First-principles data

compound; symmetry; case; functional; remark; result; experiment
Mn4PAs3; Pm; -; hybrid DFT (HSE06); -; net magnetic moment 1.4 μB/atom; -
NbCu3; Pm-3m; on the lattice of NbRu3; DFT-PBEsol; doubtful; net magnetic moment 0.4 μB/atom; -
As10Te3; R-3m; at 3 GPa; DFT (LDA); -; density of states within about 0.4 eV of the Fermi level 0.200 states/eV per atom; -
KCu2PSe4; #23; -; DFT-PBEsol; -; formation energy -0.3 eV/atom; -
ordered TiIn0.5Al0.5; #123; -; DFT (r2SCAN); -; formation energy -0.4 eV/atom; -
Zn2MnWO6; P21/c; -; hybrid DFT (HSE06); -; calculated band gap 1.6 eV; -
beta-molybdenum digermanide; #139; uniaxial strain ε = +0.8% along [110]; DFT (r2SCAN); -; "lattice constant a 3.332 Å; lattice constant c 8.179 Å; density 8.821 g/cm³; mean distance to the nearest neighbour 2.661 Å; shortest distance from Mo to its first shell of neighbours 2.693 Å; longest distance from Mo to its first shell of neighbours 2.767 Å"; "unstrained MoGe2 (β, I4/mmm): a = 3.313, c = 8.195 Å (X-ray diffraction); unstrained MoGe2 (β, MoSi2 type, I4/mmm): density 8.91 g/cm³ (calculated from X-ray cell)"
Ag2CdSnS4; #40; lattice fixed to that of Ag2ZnSnS4; DFT (r2SCAN); -; "mean distance to the nearest neighbour 2.415 Å; mean distance from the Cd site to its 4 nearest neighbours 2.506 Å"; -
ordered GaSb0.25As0.75; #8; uniaxial strain ε = -1.5% along [001]; GFN1-xTB (tight binding); -; volume 25 Å³/atom; -
InMnGaCl6; P312; spins ferromagnetic; r2SCANh; -; calculated band gap 2.8 eV; -
Sn3Se2Te; #36; -; rev-vdW-DF2; -; energy relative to the P-3m1 structure 134.3 meV/atom; -
Mg3Zn2Se2Te3; #44; -; vdW-DF-C09; -; calculated band gap 1.8 eV; -
Ti3Ga4; #71; uniaxial strain ε = -1% along [100]; PET-OMAD-S (machine-learned potential); -; "energy relative to the unstrained cell 0.581 meV/atom; uniaxial stress, positive in tension -1.184 GPa"; -
W2ReS3Se3; #8; -; SOGGA; -; calculated band gap 0.0 eV; -
VPtS4; Cm; spins parallel; LDA (VWN); -; net magnetic moment 0.1 μB/atom; -
NaIrS2; #164; -; DFT-PBEsol; -; "elastic constant C13 40.57 GPa; elastic constant C33 96.14 GPa; elastic constant C44 26.99 GPa; Poisson's ratio (Hill average) 0.279; longitudinal speed of sound in a polycrystal 4.498 km/s; transverse speed of sound in a polycrystal 2.490 km/s"; -
PbTi2SnO6; #38; uniaxial strain ε = -0.5% along [100]; DFT-PBEsol; -; calculated smallest direct gap 1.180 eV; -
SiBi4Te7; #164; (0001)-plane biaxial strain: -0.75%; LC-ωPBE; -; calculated band gap 4.6 eV; -
BeHg4S5; R3m; -; DFT (r2SCAN); doubtful: the gap is so narrow that the bands may be inverted; hole mass (harmonic mean over directions) 0.110 m_e; -
Na2PtS2; #71; uniaxial strain ε = +0.8% along [010]; hybrid DFT (HSE06); doubtful; mean electron effective mass 0.41 m_e; -
Cs2HfBr5I; #107; (110)-plane biaxial strain: +2%; MACE-MPA-0+D3(BJ) (machine-learned potential); -; "energy relative to the unstrained cell 2.072 meV/atom; mean in-plane stress, positive in tension 0.395 GPa"; -
Ti2AlRuN4; P-6m2; -; DFT (r2SCAN); -; volume 10 Å³/atom; -
Si2CN4; #41; -; DFT-PBEsol; -; formation energy -0.8 eV/atom; -
Mn2Pt10AsP; #139; magnetic ordering: ferromagnetic; DFT-PBEsol; -; calculated band gap 0.0 eV; -